Calculated properties

4H-SiC (space group P6₃mc, No. 186), chlorine atom occupying a carbon lattice site adjacent to an interstitial hydrogen atom, on the hexagonal site of C, net spin 0 μB at charge 0 and 1 μB at charge -1 by HISS (remark: a lower electronic state was found; depends on the cell's size; such values missed their lab check) -> vertical photoionisation energy for electron release from charge state -1 1.07 eV, vertical PL energy, valence band hole captured by the defect at q = -1 2.61 eV
Mo(110) (clean), band of the Al-C stretch of CH3 bonded to Al (one mode per cell) at the reacting site after the step AlHMe2 → AlMe2* + H*, 1.1 nm² cell by r2SCAN+rVV10 (remark: such values missed their lab check in r2SCAN+rVV10; the product may have lower forms) -> harmonic normal-mode frequency 651 cm-1, ω_harm (D in place of H) 608 cm-1
cubic zinc blende AlN with As replacing 2.08% of the anions, stress-free, Al48N47As cell by HSE06 on r2SCAN+rVV10 geometries (remark: not checked against measurements) -> VBO vs. wurtzite phase, anion-site alignment -0.18 eV, conduction band minimum relative to that of the wurtzite phase, anion-aligned -1.36 eV
ordered Hf₀.₅Zr₀.₅O₂ (space group Pc, No. 7), magnesium atom occupying a hafnium lattice site adjacent to an oxygen vacancy, on the O site with 2 Hf + 1 Zr neighbours at a mean 2.11 Å, net spin 1 μB at charge +1 and 0 μB at charge 0 by r2SCAN + one-dimensional multiphonon theory with HSE06 coupling (remark: one charge is never the lowest (negative U); the host also self-traps holes; from an extrapolated curve; such values missed their lab check badly, and real capture can be far faster) -> direct nonradiative multiphonon hole capture cross section at T = 300 K, initial charge state 0 1e-17 cm²
Ga1 N1, palladium atom occupying a gallium lattice site, charge -1, spin 1, about Cs symmetry by r2SCAN on HSE06 geometries -> total net spin on gallium atoms 0.05 electrons, total net spin on nitrogen atoms 0.82 electrons, total net spin on palladium atoms 1.13 electrons
Rh(111) (clean), band of the Mo-F stretch of F bonded to Mo and Rh (mixed with the skeletal bend at Rh bonded to F and 9 Rh; the lower in wavenumber of 2 such; one mode per cell) at the reacting site after the step MoF6 → MoF5* + F*, 1.0 nm² cell by r2SCAN+rVV10 (remark: the product may have lower forms) -> average length of the bonds undergoing the stretching vibration 2.037 Å, axial component of the bond's Cartesian interatomic force constant 6.1 eV/Å², relative weight of the specified vibration in the band 64 %
the reaction Ni(tmeda)(CH3)Cl* + H* → Ni(tmeda)Cl* + CH4* on Al-terminated NiAl(100), tmeda: tetramethylethylenediamine by optB88-vdW//rev-vdW-DF2 (remark: this method puts whole depositions too far uphill; a bond is so stretched that an adsorbate may be little more than its pieces) -> energy of reaction with all species adsorbed separately -0.61 eV
β-Si3N4(10-10) with 4.5 NH2 and 4.5 NH per nm², etch step (*N)2SiF2 + HF(g) + H2O(g) → (*N)SiF3 + *NH + H2O(g) (HF breaking the Si-N back bond, with H2O as the proton's relay; once the site has reacted with 1 HF), 1.32 nm² cell by HSE06-D3(BJ)//r2SCAN+rVV10 (remark: not checked against measurements; other bonds change too) -> reaction energy E_rxn (separated reactants to separated products, best of the sites sampled) -1.17 eV
GeSe glass, reaction Ge-Ge + H2S → Ge-SH + H-Ge of one molecule with one Ge-Ge bond, at one 2.59 Å bond picked for a low transition state, with the attacked Ge bonded to 3 Se and 1 Ge, and the leaving Ge to 2 Se and 2 Ge at angles of 95°, 100° and 168° to the bond by r2SCAN+rVV10 (remark: this method missed its lab check on reaction energies; a learned potential made the glass; other bonds change too) -> reaction energy ΔE referenced to the isolated molecule and the bare glass, negative if favorable 0.56 eV
gaseous Al(iPr)2, name: diisopropylaluminium by binary-encounter-Bethe (BEB) theory on G0W0 levels//ωB97X-D3(BJ) (remark: not checked against measurements) -> Maxwellian electron-impact ionization rate coefficient at Te = 2 eV 1.1e-15 m³/s, Maxwellian electron-impact ionization rate coefficient at Te = 3 eV 6.7e-15 m³/s, Maxwellian electron-impact ionization rate coefficient at Te = 5 eV 3.7e-14 m³/s, Maxwellian electron-impact ionization rate coefficient at Te = 10 eV 1.7e-13 m³/s
quartz (SiO₂) (space group P3₂21, No. 154), sulfur atom occupying an oxygen lattice site by DD-RSH-CAM (remark: the carriers may be the host's own; a charge may not be stable; the host's gap may be too wide) -> (2+/3+) charge transition level above the VBM 1.66 eV, (2+/3+) charge transition level below the CBM 9.30 eV, (+/2+) charge transition level above the VBM 2.66 eV
a-In–Ga–Zn–O with cation ratio In:Ga:Zn = 1:3:2, Zn atom (bonded to 3 O and 1 H; to 4 O without the defect; 1.82 Å from the defect) at an O vacancy with one H 2.2 Å away (charge -1; as H on metal; the missing O was bonded to 3 Ga; the metals nearest to the vacant site are Ga at 1.6 Å, Ga at 1.6 Å, Ga at 2.5 Å, Ga at 3.2 Å and Ga at 3.3 Å) by LAK on r2SCAN geometries (remark: such values missed their lab check; a learned potential made the glass; metals trap two of the electrons, and in HSE06 such forms are almost never as stable as charge +1) -> ⁶⁷Zn NQCC (C_Q) 28.2 MHz
C (space group Fd-3m, No. 227), substitutional bismuth, neutral, 1 unpaired electron, 1e20 defects/cm³ by r2SCAN + T-matrix and Boltzmann transport (remark: this method missed its lab check; leaves out scattering by the defect's spin or reorientation) -> mean phonon scattering rate at 4 THz due solely to defect-induced IFC changes 2.1 ns⁻¹, mean phonon scattering rate at 6 THz due solely to defect-induced IFC changes 17 ns⁻¹, mean phonon scattering rate at 8 THz due solely to defect-induced IFC changes 160 ns⁻¹, mean phonon scattering rate at 12 THz due solely to defect-induced IFC changes 240 ns⁻¹, mean phonon scattering rate at 16 THz due solely to defect-induced IFC changes 140 ns⁻¹, mean phonon scattering rate at 24 THz due solely to defect-induced IFC changes 120 ns⁻¹
acetic acid adsorbed on bare α-Al2O3(1-102), coverage 0.82 per nm², reacted: split into C2H3O2 (on Al) and H (on O), 1 O-H bond opened by RPBE-D3//r2SCAN+rVV10 (remark: other products may be lower) -> reactive adsorption energy from the gas (negative if exothermic) -2.65 eV
amorphous In-Ga-Zn oxide (In:Ga:Zn = 4:1:1), H atom (neighbours In at 1.87 Å (which has 5 O), In at 2.04 Å (4 O); nearest O at 2.60 and 2.70 Å; H at 2.28 Å) at an O vacancy holding two H (charge 0; as two H on metals; the missing O was bonded to 4 In; nearest metals In at 2.1 Å, In at 2.2 Å, In at 2.3 Å, In at 2.4 Å and Ga at 3.2 Å) by HSE06 on r2SCAN geometries (remark: such values missed their lab check, which had only other elements; a learned potential made the glass) -> C_Q(²H) 0.059 MHz, asymmetry parameter of the nuclear quadrupole interaction 0.07
added Li atom in a-HfO₂, charge +1, mean over cells by DFT-r2SCAN (remark: not checked against measurements; a learned potential made the glass; a lower path may be missing) -> migration barrier over 10 Å from the lowest-energy site 1.97 eV